Computed values

crystal & system & method & remark & result \\
\hline
Si substituting for Cu at the Σ5 (310)[001] symmetric tilt grain boundary in θ-CuAl2 & most stable site, one solute atom per 0.91 nm² & DFT (r2SCAN) & - & minimum Si-Cu distance from the solute 2.29 Å; minimum Si-Al distance from the solute 2.52 Å; QTAIM charge of the Si solute -1.98 e; silicon solute atomic volume from Voronoi analysis 13.6 Å³ \\
Si segregated at the Σ5 (210)[001] symmetric tilt grain boundary in fcc Cu & most stable solute configuration, Γ = 1/0.86 atoms/nm² & DFT (r2SCAN) & - & minimum Si-Cu distance from the solute 2.24 Å; QTAIM charge of the Si solute 0.18 e; silicon solute atomic volume from Voronoi analysis 11.4 Å³ \\
Si at the coincidence interface of Cu(111) with bcc Ta(110) & most stable site, one solute atom per 0.78 nm², matched at 14:10 surface cells, rotated by 10.2°, Ta strained by 3.1% and -2.7% & DFT (r2SCAN) & an idealized interface, with no sites tried inside the Ta & minimum Si-Cu distance from the solute 2.42 Å; minimum Si-Ta distance from the solute 2.68 Å; QTAIM charge of the Si solute -0.26 e; silicon solute atomic volume from Voronoi analysis 12.7 Å³ \\